Computed values

The (001) surface of Zn2Sn2SbAs3 (C2) (ending in half a plane of Sb over Zn) was studied in r2SCAN+rVV10, where its avg. surface energy γs equals 0.75 J/m2 and its average tensile surface stress (τ11 + τ22)/2 equals 1.3 N/m. Within r2SCAN meta-GGA, the (01-12) surface of Sr3ZnRhO6 (R-3c) (ending in O over SrZn) is found to have a workfunction of 4.42 eV. Within r2SCAN+rVV10 with HSE06 band edges, a V_{S} center in La₃SbS₆ (Cmc2₁, no. 36) (site 8b at 0.16 0.24 0.78) (remark: further charges may be stable) is found to have an ε(+2/0) − Ev of 0.81 eV and an Ec − ε(+2/0) of 1.17 eV. Within r2SCAN meta-GGA, a random mixed crystal of Sc₀.₅Zr₀.₅Ni₂Sn (Fm3̄m, no. 225) is found to have a cell volume per atom of 15.2 Å³ per atom. The V_{Ca}-Na_{Ca} complex in fluorite CaF₂ was studied in HSE06 hybrid DFT (remark: the host may rearrange around Na_Ca–v_Ca(-1); the host may rearrange around v_Ca(0)), where its binding energy of the complex (positive means attraction) for Na_{Ca}′ + V_{Ca}× → (Na_{Ca}-V_{Ca})′ equals 0.75 eV. Within r2SCAN+rVV10, the (010) face of Sb₂S₃ (P1̄, no. 2) (outermost layer S, subsurface S and Sb) is found to have a computed energy gap at the surface of 1.95 eV. Within r2SCAN meta-GGA, the (101) face of La₃Ni₂B₂N₃ (I4/mmm, no. 139) (outermost layer half a plane of N, subsurface La and Ni) is found to have a direction-averaged surface stress (tensile positive) of -0.7 N/m. Within r2SCAN with HSE06 band edges, an As_{Si} center in Si (remark: further charges may be stable) is found to have an ε(+1/0) − Ev of 1.12 eV and an Ec − ε(+1/0) of 0.03 eV. When Si (Fd-3m) is measured, the defect level below the conduction band is 0.054 eV (for As, donor, shallow) and the defect level below the conduction band is 53.7 meV (single crystal, for As, donor). The (010) face of D011 NiAl₃ (outermost layer Al, subsurface NiAl) was studied in r2SCAN meta-GGA, where its workfunction equals 3.91 eV. A V_{Zn}× center in chalcopyrite ZnGeAs₂ (Zn-rich) was studied in r2SCAN meta-GGA, where its E_form equals 2.17 eV. Within r2SCAN meta-GGA, YBi₁₅O₂₄ (Pm, no. 6) is found to have a computed band gap Eg of 1.97 eV. A Liᵢ center in orthorhombic Ca₂Sn (in the growth that favours it most) was studied in r2SCAN with HSE06 band edges, where its formation energy with the Fermi level at midgap equals 0.71 eV.